Simulation summary

Calculations on the ilmenite modification of CdTiO<sub>3</sub> (fully relaxed) with GGA-PBEsol (remark: not checked against measurements; the ilmenite-type cell's phonons weren't tested) yield an excess energy over the perovskite form of -141.2 meV per formula unit. Calculations on the ilmenite modification of NdGaO<sub>3</sub> (fully relaxed) with HSE06 on r²SCAN+rVV10 geometries (remark: not checked against measurements; the ilmenite-type cell's phonons weren't tested) yield an excess energy over the perovskite form of 902.9 meV per formula unit. With LDA, we obtain for the ilmenite modification of GdScO<sub>3</sub> (fully relaxed) (remark: not checked against measurements; the ilmenite-type cell's phonons weren't tested) an excess energy over the perovskite form of 407.5 meV per formula unit. With GGA-PBEsol, we obtain for the 4H phase of PrAlO<sub>3</sub> (fully relaxed) (remark: not checked against measurements; the 4H hexagonal cell's phonons weren't tested) an excess energy over the perovskite form of 452.9 meV per formula unit. With LDA, we obtain for defect-pyrochlore-type BaCeO<sub>3</sub> (fully relaxed) (remark: not checked against measurements; the defect-pyrochlore cell's phonons weren't tested) an excess energy over the perovskite form of 1051.3 meV per formula unit. Calculations on the 4H phase of NdInO<sub>3</sub> (fully relaxed) with r²SCAN+rVV10 (remark: not checked against measurements; the 4H hexagonal cell is probably only metastable; the 4H hexagonal cell's phonons weren't tested) yield an excess energy over the perovskite form of 617.1 meV per formula unit. Calculations on 4H hexagonal CaZrO3 (stress-free) with GGA-PBEsol (remark: not checked against measurements; the 4H hexagonal cell's phonons weren't tested) yield an excess energy over the perovskite form of 498.1 meV per formula unit. Calculations on defect-pyrochlore-type BiAlO<sub>3</sub> (fully relaxed) with HSE06 on r²SCAN+rVV10 geometries (remark: not checked against measurements; the defect-pyrochlore cell's phonons weren't tested) yield an excess energy over the perovskite form of 335.1 meV per formula unit.